DFT results

When the band of the N-C stretch of CH2 bonded to C and N (mixed with the N-C stretch of CH3 bonded to N; one mode per cell) at the reacting site before the step O-Hf(NEtMe)(OH)2* + H2O → O-Hf(OH)3* + HNEtMe (earlier: Hf(NEtMe)4 binds at O-H and loses NEtMe as HNEtMe, then H2O replaces the grafted group's NEtMe with OH, releasing HNEtMe (twice)) on SiO2(101) (α-cristobalite, 4.9 single silanols/nm²) (cell area 1.6 nm²) is calculated with r²SCAN+rVV10 (remark: not checked against measurements), the infrared intensity (per cell, field normal to the surface) is 12 km/mol.
When the band of the rock of CH3 bonded to N (the 3rd highest in wavenumber of 4 such; one mode per cell) at the reacting site before the step O-H* + O-SiMe2(NMe2)* → (O)2SiMe2* + HNMe2 (earlier: SiMe2(NMe2)2 binds at O-H and loses NMe2 as HNMe2) on a-InGaZnO4 terminated by OH at an areal density of 6.9 nm⁻² (cell area 1.2 nm²) is calculated with r²SCAN+rVV10 (remark: not checked against measurements; one small patch, and a learned potential made the glass), the infrared intensity (per cell, field normal to the surface) is 0.5 km/mol.
We ran rev-vdW-DF2 on the band of the scissor of NH2 bonded to Hf and Si (mixed with the scissor of NH2 bonded to Hf; 3 modes per cell) at the reacting site after the step N-HfCl2(NH2)* + NH3 → N-HfCl(NH2)2* + HCl (earlier: HfCl4 binds at N-H and loses Cl as HCl, then NH3 replaces the grafted group's Cl with NH2, releasing HCl) on (0001) surface of β-Si3N4 bearing 6.0 NH2 and 6.0 NH per square nanometer (cell area 1.5 nm²) (remark: not checked against measurements; the product may have lower forms) and found that its infrared intensity (per cell, field normal to the surface) is 18 km/mol.
We ran rev-vdW-DF2 on the band of the skeletal bend at Co bonded to six C and three Ru (mixed with the skeletal bend at Ru bonded to C, O and 9 Ru; one mode per cell) at the reacting site after the step CoCp(CO)2 → Co(C5H5)(CO)* + CO* on clean Ru(0001) (cell area 1.0 nm²) (remark: not checked against measurements; the product may have lower forms) and found that its infrared intensity (per cell, field normal to the surface) is 5.5 km/mol.
When the band of the Si-H stretch of SiH2 bonded to C and Ge (2 modes per cell) at the reacting site after the step SiH3CH3(g) → SiH2CH3* + H* (at the two atoms of one dimer (bare Ge and bare Ge)) on clean 2×1-reconstructed Ge(001) surface (cell area 2.6 nm²) is calculated with r²SCAN+rVV10 (remark: not checked against measurements; the product may have lower forms), the infrared intensity (per cell, field normal to the surface) is 25 km/mol.
When the band of the antisymmetric Ge-H stretch of GeH3 bonded to Si (mixed with the antisymmetric Ge-H stretch of GeH3 bonded to Ge; 2 modes per cell) at the reacting site after the step Ge2H6(g) → GeH3* + GeH3* (at the two atoms of one dimer (bare Si and bare Ge)) on Si(001)-2×1 with all other surface sites capped by H (cell area 2.4 nm²) is calculated with PBEsol (remark: not checked against measurements; the product may have lower forms; rough, from few k-points), the infrared intensity (per cell, summed over both in-plane directions) is 290 km/mol.
We ran PBEsol on the band of the antisymmetric Ru-O stretch of O bonded to Ir and Ru (one mode per cell) at the reacting site after the step RuO4 → RuO3* + O* on bare Ir(111) (1.0 nm² cell) (remark: not checked against measurements; the product may have lower forms) and found that its infrared intensity (per cell, field normal to the surface) is 0.0 km/mol.
We ran r²SCAN+rVV10 on the band of the bend of CH bonded to two C and Ru (mixed with the C-C stretch of CH bonded to two C and Ru; wag of CH2 bonded to two C; the highest in wavenumber of 7 such; 2 modes per cell) at the reacting site after the step Ru(chd)(CO)3 → Ru(chd)(CO)2* + CO (chd = 1,3-cyclohexadiene) on hydroxylated alpha-Al2O3 (0001) carrying 15.3 × 10¹⁴ bridging OH/cm² (cell area 1.4 nm²) (remark: not checked against measurements; the product may have lower forms) and found that its infrared intensity (per cell, field normal to the surface) is 2.3 km/mol.
We ran rev-vdW-DF2 on the band of the bend of OH bonded to Hf (one mode per cell) at the reacting site before the step O-H* + GaEt3 → O-GaEt2* + C2H6 on hydroxylated (-111) face of monoclinic-phase HfO2 with singly coordinated OH at 2.3 nm⁻² and bridging OH at 2.3 nm⁻² (cell area 1.3 nm²) (remark: not checked against measurements) and found that its infrared intensity (per cell, field normal to the surface) is 23 km/mol.
When the band of the skeletal bend at CH bonded to two C and Rh (the 2nd highest in wavenumber of 3 such; 2 modes per cell) at the reacting site after the step RuCp2 → Ru(C5H5)* + C5H5* on clean Rh(111) (cell area 1.0 nm²) is calculated with PBEsol (remark: not checked against measurements; the product may have lower forms), the infrared intensity (per cell, field normal to the surface) is 0.0 km/mol.
When the band of the antisymmetric C-H stretch of CH3 bonded to N (2 modes per cell) at the reacting site after the step NMe2* → NMe* + CH3* (earlier: NMe2 is adsorbed alone) on clean Mo(110) (cell area 1.1 nm²) is calculated with PBEsol (remark: not checked against measurements; the product may have lower forms), the infrared intensity (per cell, field normal to the surface) is 0.0 km/mol.